Calculated properties

According to r2SCAN meta-GGA, PuSr2Cs3O6 (C2/m, #12) has a d_NN(Pu–O) of 2.17 Å, a d_NN(Sr–O) of 2.56 Å and a d_NN(Cs–O) of 3.00 Å.
At the r2SCAN meta-GGA level, ZrIr (Cmcm) shows a d_NN(Zr–Ir) of 2.71 Å.
According to r²SCAN+rVV10, LiNO3·3H2O (Cmcm, #63) has a d_NN(H–O) of 0.97 Å, a d_NN(N–O) of 1.25 Å and a d_NN(Li–O) of 2.05 Å.
According to r2SCAN meta-GGA, Ba6ThO8 (Fm-3m) has a d_NN(Th–O) of 2.34 Å and a d_NN(Ba–O) of 2.75 Å.